DFT results

Mg<sub>3</sub>Cr<sub>3</sub>O<sub>8</sub> in R-3m by r²SCAN+U => interband contribution to ε<sub>2</sub> at 3 eV 0.15, interband contribution to ε<sub>2</sub> at 5 eV 1.5
SrPtSb<sub>2</sub> in P2<sub>1</sub>/m by r²SCAN+rVV10 => Sr-4d N(E<sub>F</sub>) per eV per Sr atom 0.16, Pt-5d N(E<sub>F</sub>) per eV per Pt atom 0.22, Sb-5s N(E<sub>F</sub>) per eV per Sb atom 0.042, Sb-5p N(E<sub>F</sub>) per eV per Sb atom 0.31
NbFeRuSn in F-43m, Sn-119 Moessbauer spectrometry by DFT (r2SCAN) => Sn isomer shift δ (vs. CaSnO<sub>3</sub> or SnO<sub>2</sub>) 1.18 mm/s, nuclear quadrupole splitting of Sn -0.11 mm/s, Sn-site V<sub>zz</sub> 1.32 ×10²¹ V/m², EFG asymmetry (Sn) 0.00
Ba<sub>6</sub>Lu<sub>2</sub>W<sub>3</sub>O<sub>18</sub> in R-3m by DFT (r2SCAN) => density of states effective mass for electrons 7.0 m₀, N<sub>C</sub> (300 K) 4.7e+20 cm⁻³, energy separation to the next conduction band 0.04 eV, m<sub>h</sub>* 3.9 m₀, hole density-of-states effective mass 6.7 m₀, effective valence band density of states (300 K) 4.3e+20 cm⁻³